{"compound": "W2Mo7Pt3", "space_group": "Pm", "system": "Ta substituting for W (site 2 of 2), 1 in 4", "method": "HSE06", "substitutional energy [eV]": -0.7}
{"compound": "Nb2IrCo3(10-10) slab", "space_group": "P63/mmc, hexagonal", "system": "12.3 Å thick film", "method": "LDA", "DOS near E_F (about ±0.2 eV) [states/eV per atom]": 1.302}
{"compound": "Co3AlSi5", "space_group": "P-1, triclinic", "system": "neutral Si-on-Co antisite (next to 1 Al and 7 Si), 36-atom supercell, referenced to the pure elements", "method": "PET-OMat-S (machine-learned potential)", "formation energy E_f [eV]": 1.5}
{"compound": "Ru4Zn2SnGe", "space_group": "P4/mmm, tetragonal", "system": "Sb replacing Sn, 1/4 substitution", "method": "PBEsol+DMFT", "maximum long-time d-shell magnetic moment in the paramagnetic phase [Bohr magnetons]": 0.171, "largest unscreened (instantaneous) d-shell local moment [Bohr magnetons]": 1.430}